| formula | symmetry | system | theory | result |
|---|---|---|---|---|
| HfTiN (hafnium titanium nitride) | Pmn2$_1$, #31 | uniaxial [010] strain of +1.6%, laterally clamped | DFT-PBE | DOS near E$_F$ (about ±0.2 eV) 0.481 states/eV per atom |
| HfW$_2$TiO$_8$ (hafnium tungsten titanium oxide) | P2/m, #10 | under biaxial strain of +2.4% in the (001) plane | DFT (r2SCAN) | length of lattice vector a 4.925 Å; lattice parameter b 3.026 Å; cell length c 9.315 Å; density ρ 8.639 g/cc; average nearest-neighbor distance ⟨d$_{NN}$⟩ 1.999 Å; shortest W–neighbor distance in the first coordination shell 1.922 Å |
| Y2TaNbO8 | P2 | - | DFT-PBEsol | average electron effective mass 3.02 mₑ |
| Ce-Ga compound Ce$_3$Ga | Pm$\bar{3}$m, #221 | at 1.5 gigapascals | MACE-MPA-0 (machine-learned potential) | lowest zone-center optical phonon frequency (negative if imaginary) 20.62 cm^-1 |